Calculated properties

Cs2PbClI3 (Immm) by r²SCAN → CBM effective mass 0.22 m_e
Na2MgZrSeS3 (P1, triclinic) by r²SCAN → CBM effective mass 0.57 m_e
CdAl4Sb4Se (R3m, rhombohedral), -1.2% uniaxial deformation along [11-20] by LDA → CBM effective mass 0.09 m_e
CsAuHgTe2 (Cmme, orthorhombic) by PBEsol → CBM effective mass 0.38 m_e
ordered Cs0.5K0.5Te0.5Se0.5 (P3m1, trigonal), with the lattice vectors of CsRbTeSe by PBEsol → CBM effective mass 0.23 m_e
Be2CuGaTe4 (I-42m) by PBEsol → CBM effective mass 0.33 m_e
indium vanadate-III, (001)-plane biaxial strain: +1% by HSE06 → CBM effective mass 2.09 m_e
RbGeBiI6 (P312, trigonal) by HSE06 → CBM effective mass 0.56 m_e